## substrate-free Hf₀.₅Zr₀.₅O₂ film 8 cation layers thick, cut parallel to the (101) plane of the tetragonal P42/nmc crystal, alternating Hf/Zr planes, 2 F substituting for each of 4 O per 45 Å² per side, indexed to a 3.6 × 3.6 × 5.2 Å cell
r2SCAN+rVV10 results
remark: not checked against measurements; the film left that phase as it relaxed, and what it became depends on the search
effective coordination number in cation layer 1 (counted from the face with the higher vacuum level): 6.3
effective coordination number in cation layer 2 (counted from the face with the higher vacuum level): 6.6
effective coordination number in cation layer 3 (counted from the face with the higher vacuum level): 6.5
effective coordination number in cation layer 4 (counted from the face with the higher vacuum level): 6.3
effective coordination number in cation layer 5 (counted from the face with the higher vacuum level): 6.4
effective coordination number in cation layer 6 (counted from the face with the higher vacuum level): 6.6

## a free-standing (011) film of 8 cation layers cut from monoclinic (P21/c) HfO2, with 3 HCl taken up on each face per 37 Å² cell
r2SCAN+rVV10 results
remark: not checked against measurements
effective coordination number in cation layer 1 (counted from the surface, mean of both faces): 6.0
effective coordination number in cation layer 2 (counted from the surface, mean of both faces): 6.7
effective coordination number in cation layer 3 (counted from the surface, mean of both faces): 6.7
effective coordination number in cation layer 4 (counted from the surface, mean of both faces): 6.7

## M-phase (P21/c) ZrO₂ (011) film with 8 layers of metal ions and vacuum on both sides, both in-plane lattice parameters strained by +3%, bare faces
r2SCAN+rVV10 results
remark: not checked against measurements
effective coordination number in cation layer 1 (counted from the surface, mean of both faces): 4.9
effective coordination number in cation layer 2 (counted from the surface, mean of both faces): 6.3
effective coordination number in cation layer 3 (counted from the surface, mean of both faces): 6.5
effective coordination number in cation layer 4 (counted from the surface, mean of both faces): 6.6